* N4TaY3 (#65): HSE06 hybrid DFT (remark: doubtful: it includes the strain energy of another functional's geometry) enthalpy of formation -1.6 eV/atom